First-principles data

crystal, symmetry, case, theory, VBM depth below vacuum [eV]
CaSn2O5, Pbam, (100) surface, r2SCAN, 7.47
CuZn2InS4, Pmn2_1, (110) surface, r2SCAN, 5.55
Zn3O(SO4)2 (zinc oxysulfate), P2_1/m, (101) surface, r2SCAN, 7.79
skutterudite Ge3Ir2Se3, -, (0001) surface, r2SCAN, 5.56
delafossite copper gallium oxide, R-3m, (01-12) surface, r2SCAN, 4.92
YScSiO5, C2/c, (10-1) surface, r2SCAN, 7.08
Mg2Ga2SeS4, P-3m1, (0001) surface, r2SCAN+rVV10, 5.08
6H-perovskite Ba3InRu2O9, -, (10-10) surface, r2SCAN, 4.13
SrGa2O4 (strontium gallate), P2_1/m, (010) surface, r2SCAN, 5.04
SrCr2O4, Pmmn, (201) surface, r2SCAN, 3.78
V2Se3, C2/m, (20-1) surface, r2SCAN+rVV10, 5.54
Cd4Te2SeS, I-42m, (102) surface, r2SCAN+rVV10, 5.75